Simulation summary

We ran r2SCAN on r2SCAN+rVV10 geometries on a surface Co atom (bonded to H and 9 Co; level with the adsorbate-free surface's top heavy atom; one of 3 alike) beside reacted AlHMe2 (split into CH3Al (on Co), H (on Co) and CH3 (on Co)) on pristine Co(0001) (θ = 1.19 nm⁻²) (remark: other products may be lower) and found that its ground-state Bader charge of Co is 0.06 e, its net Bader charge of the core-ionized cobalt atom, core-hole charge included is -0.05 e, its on-site spin magnetic moment μ<sub>s</sub> of Co (ground state, no core hole) is 1.80 Bohr magnetons, its Co local spin moment in the core-ionized state is 0.46 Bohr magnetons and its peak-to-peak variation of the initial-state cobalt 2p3/2 shift among like atoms is 0.05 eV.